Computed values

compound; symmetry; case; functional; lowest optical phonon at the zone centre (negative if imaginary) [cm⁻¹]
NbAl5; P6322; +1.6% uniaxial strain along [0001]; DFT (PBE); 111.6
CGaNbS; R3m; -; PET-OMat-S (machine-learned potential); 119.9